{"compound": "bare amorphous HfO2", "system": "reaction Mo(CO)6 → Mo(CO)5* + CO, 1.19 nm² cell", "method": "r2SCAN+rVV10", "remark": "one patch of a glass that a learned potential made", "Mo-O distance at the transition state (a bond that the reaction forms) [Å]": 2.70, "Mo-C distance at the transition state (a bond that the reaction breaks) [Å]": 2.58, "lower bound on the transition state's imaginary frequency [cm-1]": 157, "zero-point correction to the transition-state energy (relative to the separated reactants) [eV]": -0.02}
{"compound": "bare (110) face of NiAl", "system": "reaction MoOCl4 → MoCl4* + O*, supercell area of 0.92 nm²", "method": "r2SCAN+rVV10", "Mo-O distance at the transition state (a bond that the reaction breaks) [Å]": 2.60, "lower bound on the transition state's imaginary frequency [cm-1]": 63, "zero-point correction to the transition-state energy (relative to the separated reactants) [eV]": -0.02}